Computed values

Holes in orthorhombic Sr₂PdO₃ (space group Immm) was studied in HSE06 with spin–orbit coupling, where its thermopower S with 1e+18 carriers/cm³ at 300 K equals 708 μV K⁻¹, its thermopower S with 1e+19 carriers/cm³ at 300 K equals 510 μV K⁻¹, its thermopower S with 1e+20 carriers/cm³ at 300 K equals 314 μV K⁻¹ and its thermopower S with 1e+21 carriers/cm³ at 300 K equals 134 μV K⁻¹.